Computed values

At the PBEsol level, orthorhombic CoCuSi<sub>2</sub> (No. 26) (+1% biaxial strain in the (001) plane) shows a longest Si–neighbour distance in the first coordination sphere of 2.642 angstrom and a strain perpendicular to the (001) plane of -0.906 %.
According to PBEsol, PdNiSi2 (Pmc21) (-2.4% uniaxial strain along [100]) has a longest Si–neighbour distance in the first coordination sphere of 2.682 angstrom and a mean ε<sub>trans</sub> of 1.022 %.